Simulation summary

Task: estimate the GGA-PBEsol result for As substituting for Si (site 1 of 7) in SnSi13 (Imm2) (1 in 26).
Answer: energy of substitution 0.39 eV

Task: estimate the r2SCAN-L result for an In atom occupying a Si lattice site in TiNb₂Si₂ (No. 127) (1 out of 12) (remark: doubtful: it includes the strain energy of another functional's geometry).
Answer: energy of substitution 2.63 eV

Q: What does PET-OMat-S (machine-learned potential) give for Sc substituting for Ca in rock-salt CaO (Fm-3m) (1 in 16)?
A: The energy of substitution is -0.09 eV.

Q: What does MACE-MPA-0 (machine-learned potential) give for a Ge atom occupying an In lattice site (site 4 of 6) in In₆AlSb₇ (No. 8) (1 out of 18)?
A: The energy of substitution is 0.80 eV.

Task: estimate the rev-vdW-DF2 result for a Lu atom occupying an Y lattice site (12-fold site) in Y₄O (No. 221) (1 out of 32) (remark: doubtful: it includes the strain energy of another functional's geometry).
Answer: energy of substitution -0.06 eV

Task: estimate the optB88-vdW result for a Ga atom occupying a Pd lattice site (site 2 of 2) in Pd₂Al (No. 62) (1 out of 16) (remark: doubtful: it includes the strain energy of another functional's geometry).
Answer: energy of substitution 0.55 eV

Q: What does vdW-DF2 give for a N atom occupying a S lattice site (next to 3 Ge) in SnGe₆S₃Te₄ (No. 8) (1 out of 6) (remark: doubtful: it includes the strain energy of another functional's geometry)?
A: The energy of substitution is 2.09 eV.

Q: What does WC give for an Au atom occupying a Pt lattice site in BaPtN (No. 131) (1 out of 8)?
A: The energy of substitution is 1.43 eV.

Q: What does optB86b-vdW give for a Nb atom occupying a W lattice site in VWCr₂ (No. 123) (1 out of 8) (remark: doubtful: it includes the strain energy of another functional's geometry)?
A: The energy of substitution is 0.31 eV.

Task: estimate the r2SCAN+SOC result for Na substituting for K in Cs5KBi2 (P-6m2) (1 in 4) (remark: doubtful: it includes the strain energy of another functional's geometry).
Answer: energy of substitution 0.21 eV

Task: estimate the r2SCAN+rVV10 result for Co substituting for Mn in MnPS3 (C2/m) (1 in 6).
Answer: energy of substitution 1.54 eV

Task: estimate the GGA-PBEsol result for a Hg atom occupying a Ga lattice site in Ta₂Fe₃Ga (No. 194) (1 out of 6).
Answer: energy of substitution 2.33 eV

Task: estimate the GGA-PBEsol result for a N atom occupying an O lattice site (site 2 of 3) in Sr₂Cu₃O₅ (No. 65) (1 out of 20).
Answer: energy of substitution 3.54 eV

Q: What does MACE-MPA-0 (machine-learned potential) give for a Fe atom occupying a Co lattice site (site 1 of 3) in Ir₃Co₄Ag (No. 10) (1 out of 16)?
A: The energy of substitution is -0.23 eV.

Task: estimate the r²SCAN result for a Ge atom occupying a Sn lattice site in Ag₂ZnSnS₄ (No. 82) (1 out of 4).
Answer: energy of substitution 0.15 eV

Task: estimate the MACE-MPA-0 (machine-learned potential) result for a Cd atom occupying a W lattice site in WB (No. 15) (1 out of 14).
Answer: energy of substitution 3.33 eV

Task: estimate the HSE result for a Co atom occupying a Ni lattice site in ScNi₂Zn₁₀ (No. 2) (1 out of 4).
Answer: energy of substitution 1.25 eV

Q: What does SevenNet-0 (machine-learned potential) give for S substituting for O (3-fold site) in CaPt2AuO6 (C2/m) (1 in 18)?
A: The energy of substitution is 2.08 eV.

Task: estimate the GGA-PBEsol result for Pb substituting for Al in MgAu4Zn2Al (R-3m) (1 in 4).
Answer: energy of substitution 1.70 eV

Q: What does PET-MAD-S 1.6+D3(BJ) (machine-learned potential) give for Si substituting for P in Zn2Sn2PAs3 (C2) (1 in 4)?
A: The energy of substitution is 1.36 eV.

Q: What does HSE give for a Te atom occupying a Se lattice site in TiSn₃S₆Se₂ (No. 5) (1 out of 4)?
A: The energy of substitution is 0.60 eV.

Q: What does PET-OMat-S (machine-learned potential) give for a La atom occupying a Pu lattice site in NaCl-type PuBi (1 out of 16)?
A: The energy of substitution is -1.17 eV.

Task: estimate the LDA result for As substituting for P (6-fold site) in Mo2P3 (P-6m2) (1 in 21) (remark: doubtful: it includes the strain energy of another functional's geometry).
Answer: energy of substitution 1.01 eV

Task: estimate the HSE result for an Al atom occupying an In lattice site in wolframite-type InVO₄ (No. 13) (1 out of 4) (remark: doubtful: it includes the strain energy of another functional's geometry).
Answer: energy of substitution -2.91 eV

Q: What does PET-OMat-S (machine-learned potential) give for a Se atom occupying an I lattice site in Ac₃O₄I (No. 123) (1 out of 4)?
A: The energy of substitution is 1.10 eV.

Task: estimate the SevenNet-0 (machine-learned potential) result for an In atom occupying a Nb lattice site in double perovskite Sr₂AlNbO₆ (1 out of 4).
Answer: energy of substitution 7.26 eV

Task: estimate the PET-OMat-S (machine-learned potential) result for Ge substituting for Sn in MoRh6Sn (P4/mmm) (1 in 4).
Answer: energy of substitution 0.13 eV

Task: estimate the MACE-MPA-0 (machine-learned potential) result for an Al atom occupying a Ga lattice site (site 1 of 3) in Zr₃Ga₅ (No. 63) (1 out of 20).
Answer: energy of substitution 0.17 eV

Task: estimate the r²SCAN result for Hg substituting for Ga (site 2 of 2) in VGa3 (I4/mmm) (1 in 27).
Answer: energy of substitution 1.21 eV

Q: What does GGA-PBEsol give for a Hg atom occupying a Zn lattice site in CdZnGeO₄ (No. 74) (1 out of 4)?
A: The energy of substitution is 2.88 eV.

Task: estimate the PET-OMat-S (machine-learned potential) result for a Ru atom occupying an Ir lattice site (site 1 of 2) in Sc₂Ir₃Rh₃B₄ (No. 10) (1 out of 6).
Answer: energy of substitution 0.09 eV

Q: What does r2SCAN+rVV10 give for a Cu atom occupying a Ni lattice site in NiIn₂Te₄ (No. 82) (1 out of 5) (remark: doubtful: it includes the strain energy of another functional's geometry)?
A: The energy of substitution is -0.39 eV.